Computed values

1. CoNi5 (P4/mmm), -0.8% uniaxial strain along [110]: DFT (PBEsol) magnetic moment per atom 0.79 Bohr magnetons per atom
2. Heusler FeCo2Si: OFR2 magnetic moment per atom 1.42 Bohr magnetons per atom [experiment: saturation moment per atom = 1.5 μB (L2_1, 5 K, bulk, prepared at 1000 C)]
3. Cu3WTi4 (No. 123): AM05 magnetic moment per atom 0.06 Bohr magnetons per atom
4. VPSe (No. 71): BEEF-vdW magnetic moment per atom 0.12 Bohr magnetons per atom
5. WCrMo4Ta2N4 (No. 107): r2SCAN meta-GGA magnetic moment per atom 0.23 Bohr magnetons per atom
6. AlCoIrZr (No. 216), (001) biaxial strain, ε = -1.2%: r2SCAN meta-GGA magnetic moment per atom 0.25 Bohr magnetons per atom
7. Pd8CuCo (No. 65), pressurized to 9 GPa: DFT-LDA magnetic moment per atom 0.38 Bohr magnetons per atom
8. AuCo2Fe2Ti (No. 44): r2SCAN meta-GGA (remark: doubtful) magnetic moment per atom 1.21 Bohr magnetons per atom
9. AlFeBiLaO6 (No. 146): HSE06 hybrid DFT (remark: not the ground state) magnetic moment per atom 0.50 Bohr magnetons per atom
10. AuFeF6 (No. 148), (10-10) biaxial strain, ε = -1.6%: HSE06 hybrid DFT magnetic moment per atom 0.38 Bohr magnetons per atom
11. VAlGaInAs4 (No. 6), +0.8% uniaxial deformation along [100]: r2SCAN+D3(BJ) magnetic moment per atom 0.25 Bohr magnetons per atom
12. AuPd3Fe2 (No. 123): HSEsol magnetic moment per atom 1.28 Bohr magnetons per atom